formula; case; method; remark; result
the reaction SiH2Cl2* → SiH2Cl* + Cl* on Si-terminated NbSi2(10-12) precovered with 16.9 Nb per nm²; 1.53 nm² cell; harmonic transition-state theory on optB88-vdW//rev-vdW-DF2; "the same calculation in rev-vdW-DF2 missed its lab check on clean surfaces' barriers; the layer has a lower arrangement that the search missed; the surface itself rearranges; the layer is metastable; further bonds break past the saddle"; reactive sticking coefficient at 300 °C (log10) 0.0
fluorinated β-Ga2O3(010), with 11.6 F per nm²; ligand transfer F* + AlCl2(CH3) → Cl* + AlFCl(CH3), which hands Cl to a top Ga atom (originally bonded to 3 F and 2 O), 1.37 nm² cell; RPBE//r2SCAN+rVV10; "r2SCAN+rVV10 missed its lab check on barriers; a higher saddle may lie on the way; a lower path may exist; a more strongly bound state lies off this path; the surface is metastable, as it has a lower form"; maximum energy climb along the path through desorption, from any state to a later one 1.04 eV
gaseous GeCl2(OMe2); name: dichloro(dimethyl ether)germanium; binary-encounter-Bethe (BEB) theory on G0W0 levels//ωB97X-D3(BJ); not checked against measurements; electron energy at which the ionization cross section peaks 69 eV
ClF3 at the clean hexagonal La2O3(0001) surface; coverage 0.83 per nm², reacted: split into FCl (on La) and 2 × F (on La), 2 Cl-F bonds opened; r2SCAN+rVV10; "not checked against measurements; other products may be lower"; E_ads for reactive adsorption from the gas phase (negative if exothermic) -4.46 eV
SiO2(101) (α-cristobalite, 4.9 single silanols/nm²); "band of the antisymmetric Ti-O stretch of O bonded to C and Ti (mixed with the O-C stretch of CH3 bonded to O; one mode per cell) at the reacting site after the step Hf-O-H* + Ti(OMe)4 → Hf-O-Ti(OMe)3* + MeOH (earlier: HfCl4 binds at O-H and loses Cl as HCl, then H2O replaces the grafted group's Cl with OH, releasing HCl (three times)), A_cell = 1.6 nm²"; r2SCAN+rVV10; the product may have lower forms; "d_avg of the bonds involved in the stretching mode 1.783 Å; bond-parallel Cartesian force constant k_∥ between the two bonded atoms 23.9 eV/Å²; fraction of the band's vibrational character from the assigned motion 70 %"
Be-substituted 3C-SiC (F-43m) at a doping level of 3.0×10²¹ atoms/cm³ (6.25% of Si lattice positions); neutral dopants in a periodic supercell, lattice constants fixed at the undoped r2SCAN values, -43m site symmetry, without SOC; HSE06 on r2SCAN geometries; "not checked against measurements; another form is close in energy, and other methods may prefer it; its carriers are neither clearly free nor bound; the valence band edge is ill-defined"; "calculated average energy of the next-to-lowest minority-spin dopant-induced band in the gap, from the valence band edge 0.54 eV; calculated band bottom of the second-lowest minority spin impurity band in the band gap above the valence band maximum 0.17 eV; calculated E_max of the second-lowest minority-spin gap-state band above the VB edge 0.83 eV; occupation fraction of the 2nd-lowest minority-spin gap-state band 15 %; localization on Be of the next-to-lowest minority-spin impurity band in the gap 9 %; percentage of the second-lowest-energy minority-spin dopant-induced gap band residing on atoms next to beryllium 42 %"
gallium zinc oxide (amorphous, 1 Ga per 1 Zn); "Ga atom (bonded to 4 O; 2.56 Å from the defect) at an O vacancy holding two H (charge +2; as one H on metal and a hydroxyl; the missing O was bonded to 2 Ga and 1 Zn; nearest metals Ga at 1.9 Å, Ga at 1.9 Å, Ga at 3.5 Å, Zn at 3.8 Å and Ga at 3.8 Å)"; DFT (r2SCAN); "not checked against measurements; a learned potential made the glass; includes a lasting rearrangement of the glass; without the cell's charged background, about 0.2 eV higher per unit of positive charge; with the core hole its sign may differ"; "Ga 1s BE shift (initial state only) vs. mean Ga BE of the defect-free film 0.39 eV; initial-state Ga 1s core-level shift (CLS) from the same atom's binding energy in the pristine structure 0.52 eV"
Ti(CH3)2(ads) → Ti(CH2)(CH3)(ads) + H(ads) on Ti5Si3(0001) with mixed Si/Ti termination; -; harmonic transition-state theory on rev-vdW-DF2; "this method missed its lab check on barriers; the program warned about an electronic state"; "log10 of the forward rate constant in s⁻¹ at 200 °C 7.0; log10 of the forward rate constant in s⁻¹ at 300 °C 8.0; log10 of the forward rate constant in s⁻¹ at 400 °C 8.8; log10 of the reverse rate constant in s⁻¹ at 300 °C, per site at unit coverages -0.4"
interstitial oxygen in amorphous indium gallium zinc oxide (In:Ga:Zn = 1:3:6); mean of the values at the individual sites; DD-PBE0 + transition-state theory with r2SCAN prefactors; "a learned potential made the glass; not checked against measurements; it may sooner change its charge at some sites; a lower hop is often missed"; "log10 ν for the lowest-barrier move of the extra oxide ion, ν in s⁻¹, q = -2, at 100 °C 2.0; log10 ν for the lowest-barrier move of the extra oxide ion, ν in s⁻¹, q = -2, at 250 °C 5.1; log10 ν for the lowest-barrier move of the extra oxide ion, ν in s⁻¹, q = -2, at 400 °C 6.8"
C on Si's site near the interface of Al2O3 on 4H-SiC(0001); 0.6 Å into the 4H-SiC from interface 2, the C face, (000-1), of 4H-SiC against Al2O3, at a site bonded to 4 C, Fermi level at the VBM of 4H-SiC, against graphite and Si; DFT (r2SCAN); "one site in one model; includes a wider rearrangement of the stack; not checked against measurements"; "defect formation energy E_f for q = +2 1.65 eV; defect formation energy E_f for q = +1 2.79 eV; defect formation energy E_f for q = 0 4.21 eV; defect formation energy E_f for q = -1 4.84 eV"
Co/Si-terminated CoSi(100) with one Co atom 4.3 Å below the surface replaced by Zr; -; rev-vdW-DF2; -; "signed vertical distance of Zr above the clean slab's top atoms -4.24 Å; off-centre displacement of the zirconium atom 0.10 Å; distance between Zr and the closest Si atom 2.53 Å; distance between Zr and the closest Co atom 2.59 Å; Bader charge of the zirconium atom 1.25 e; maximum host-atom displacement 0.38 Å"
single Pd adatom at an A step (with a square microfacet) of Rh(111); -; transition-state theory on r2SCAN+rVV10 with PBEsol's prefactor; "this method missed its lab check on barriers; the slab's magnetism may be an artefact"; "edge-diffusion jump rate per path along the base of the step at 25 °C 14000 s⁻¹; edge-diffusion jump rate per path along the base of the step at 100 °C 710000 s⁻¹; edge-diffusion jump rate per path along the base of the step at 250 °C 6.1e+07 s⁻¹; edge-diffusion jump rate per path along the base of the step at 400 °C 7.2e+08 s⁻¹"